Calculated properties

transition-state theory on r2SCAN+rVV10 run on W (110), bare, Mo(CO)6 adsorbed on a full inhibitor layer of iodoethane (bound by EtI → C2H4* + I* + ½ H2; 2.7 per nm²), less one molecule per cell,, 1.48 nm² supercell (remark: not checked against measurements; the reference layer relaxed to a lower form; with estimated vibrations) finished: log10[k_des,mol (s⁻¹)] at 150 °C = 11.5
transition-state theory on optB88-vdW//r2SCAN+rVV10 run on amorphous TiO2 with 4.1 OH per nm², tricarbonyl(trimethylenemethane)ruthenium adsorbed on a full inhibitor layer of butylphosphonic acid (bound by BuPO3H2 + OH* → PC4H10O3* + H2O; 3.4 per nm²), less one molecule per cell,, 1.46 nm² cell (remark: not checked against measurements; a better pose may have been missed; one patch of a glass that a learned potential made; the reference layer relaxed to a lower form; with estimated vibrations) finished: log10[k_des,mol (s⁻¹)] at 150 °C = 10.5, log10[k_des,mol (s⁻¹)] at 250 °C = 11.9, log10[k_des,mol (s⁻¹)] at 350 °C = 12.8
transition-state theory on optB88-vdW//r2SCAN+rVV10 run on Mo (110), bare, tetrakis(dimethylamido)hafnium adsorbed on a full inhibitor layer of butanethiol (bound by BuSH → C4H9S* + ½ H2; 5.9 per nm²), 1.54 nm² supercell (remark: not checked against measurements; with estimated vibrations) finished: log10[k_des,mol (s⁻¹)] at 150 °C = 10.8, log10[k_des,mol (s⁻¹)] at 250 °C = 12.4
transition-state theory on r2SCAN+rVV10 run on amorphous HfO2 with 6.7 OH per nm², carrying the product of MoF6 → MoF5* + F* (with one of the surface's O pulled off it and onto the Mo in the product's settled form), H2 adsorbed, 1.19 nm² cell (remark: not checked against measurements; one patch of a glass that a learned potential made; the precursor's own reaction is doubtful) finished: log10[k_des,mol (s⁻¹)] at 350 °C = 13.1, log10[k_des,mol (s⁻¹)] at 450 °C = 13.0
transition-state theory on r2SCAN+rVV10 run on a-SiO₂ with a surface OH coverage of 4.1 per nm², (cyclopentadienyl)tris(dimethylamido)hafnium adsorbed on a full inhibitor layer of methanesulfonic acid (bound by MeSO3H + OH* → CH3SO3* + H2O; 3.4 per nm²), 1.45 nm² supercell (remark: not checked against measurements; one patch of a glass that a learned potential made; the slab has a lower form; with estimated vibrations) finished: log10[k_des,mol (s⁻¹)] at 150 °C = 11.6
transition-state theory on HSE06-D3(BJ)//r2SCAN+rVV10 run on a-Al₂O₃ with a surface OH coverage of 7.2 per nm², WF6 adsorbed on a full inhibitor layer of bis(dimethylamino)dimethylsilane (bound by SiMe2(NMe2)2 + H* → SiC4H12N* + C2H7N; 1.8 per nm²), 1.11 nm² supercell (remark: not checked against measurements; one patch of a glass that a learned potential made; the slab has a lower form; with estimated vibrations) finished: log10[k_des,mol (s⁻¹)] at 250 °C = 13.0
transition-state theory on HSE06-D3(BJ)//r2SCAN+rVV10 run on hydrogen-terminated silicon (110) surface with one H atom on each topmost Si, (dimethylamino)trimethylsilane adsorbed, 1.25 nm² supercell (remark: not checked against measurements) finished: log10[k_des,mol (s⁻¹)] at 150 °C = 11.7, log10[k_des,mol (s⁻¹)] at 250 °C = 12.7
transition-state theory on rev-vdW-DF2//r2SCAN+rVV10 run on wurtzite CoO(0001) with 5.7 bridging OH per nm² (a model of cobalt's native oxide), bis(ethylcyclopentadienyl)ruthenium adsorbed on a full inhibitor layer of acetic acid (bound by AcOH + OH* → C2H3O2* + H2O; 5.7 per nm²), less one molecule per cell,, 1.40 nm² cell (remark: not checked against measurements; this method nearly closes the oxide's gap; with estimated vibrations) finished: log10[k_des,mol (s⁻¹)] at 150 °C = 11.8
transition-state theory on r2SCAN+rVV10 run on Ru (0001), bare, (cyclopentadienyl)tris(dimethylamido)hafnium adsorbed on a full inhibitor layer of ethanol (bound by EtOH → C2H5O* + ½ H2; 5.7 per nm²), 1.57 nm² supercell (remark: not checked against measurements; with estimated vibrations) finished: log10[k_des,mol (s⁻¹)] at 150 °C = 12.8
transition-state theory on optB88-vdW//r2SCAN+rVV10 run on bare TiN(100), bis(cyclopentadienyl)dihydridomolybdenum adsorbed on a full inhibitor layer of butanethiol (bound by BuSH → C4H9S* + ½ H2; 5.6 per nm²), 1.78 nm² cell (remark: not checked against measurements; the reference layer relaxed to a lower form; with estimated vibrations) finished: log10[k_des,mol (s⁻¹)] at 150 °C = 12.0, log10[k_des,mol (s⁻¹)] at 250 °C = 13.0
transition-state theory on r2SCAN+rVV10 run on hydroxylated monoclinic ZrO2(-111), with 4.5 bridging OH per nm², carrying the product of O-H* + MoO2Cl2 → O-MoO2Cl* + HCl, H2 adsorbed, 1.33 nm² supercell (remark: not checked against measurements; the precursor's own reaction is doubtful) finished: log10[k_des,mol (s⁻¹)] at 150 °C = 12.9
transition-state theory on optB88-vdW//r2SCAN+rVV10 run on Cu (111), bare, tetrakis(dimethylamido)hafnium adsorbed on a full inhibitor layer of 3-hexyne (bound by hexyne → C6H9* + ½ H2; 2.7 per nm²), 1.48 nm² supercell (remark: not checked against measurements; with estimated vibrations) finished: log10[k_des,mol (s⁻¹)] at 150 °C = 10.4, log10[k_des,mol (s⁻¹)] at 250 °C = 12.1